Computed values

Within r²SCAN molecular dynamics, the recoil ejection of O from the surface of fluorinated m-ZrO2(001) (7.5 bridging F nm⁻²) (O atom 1.75 Å below the topmost atom, with 3 O-Zr bonds to the surface, recoil along the outward surface normal, 1.07 nm² cell, 0 K) (remark: not checked against measurements) is found to have an estimated final outward KE of ejected O following a recoil of 12.27 eV of 0.33 eV and an estimated final outward KE of ejected O following a recoil of 13.79 eV of 2.32 eV.
The recoil ejection of O from the surface of MgO(100) surface without adsorbates (recoil of the topmost O atom (5 O-Mg bonds to the surface) at 50° to the outward normal, random open azimuth, 1.41 nm² supercell at 0 K) was studied in r²SCAN molecular dynamics (remark: not checked against measurements), where its estimated final outward KE of ejected O following a recoil of 13.41 eV equals 0.14 eV, its estimated final outward KE of ejected O following a recoil of 13.73 eV equals 0.36 eV and its estimated final outward KE of ejected O following a recoil of 21.18 eV equals 4.46 eV.